Simulation summary

When aniline adsorbed on amorphous SiO$_{2}$ with 4.1 OH/nm² (supercell area of 1.45 nm²) is calculated with r²SCAN+rVV10 (remark: not checked against measurements; one patch of a glass that a learned potential made; the slab has a lower form), the molecular ΔE$_{ads}$ (negative for binding) is -1.13 eV.